Calculated properties

We ran transition-state theory on HSE06-D3(BJ)//r2SCAN+rVV10 on the reaction O-H* + WCl5 → O-WCl4* + HCl on non-crystalline SiO2 with 4.1 surface OH groups per square nanometer (surface cell area 1.45 nm², p = 10 Pa) (remark: r2SCAN+rVV10 missed its lab check on sticking probabilities; a lower path may exist; one patch of a glass that a learned potential made; the saddle may be that of another motion; the slab has a lower form) and found that its common logarithm of the net per-site reaction rate in s⁻¹ at 150 °C, competition from other reactions ignored is 4.1, its common logarithm of the net per-site reaction rate in s⁻¹ at 250 °C, competition from other reactions ignored is 4.0, its common logarithm of the net per-site reaction rate in s⁻¹ at 350 °C, competition from other reactions ignored is 3.7 and its common logarithm of the net per-site reaction rate in s⁻¹ at 450 °C, competition from other reactions ignored is 3.2.
When a Ga atom (bonded to 5 O at 1.83 to 2.25 Å) in low-density amorphous InGaZnO4 (4.75 g/cm³) (pristine structure from quench run 7) is calculated with LAK on r2SCAN geometries (remark: such values missed their lab check; a learned potential made the glass), the ⁷¹Ga quadrupole coupling C_Q (eQV_zz/h) is -18.6 MHz.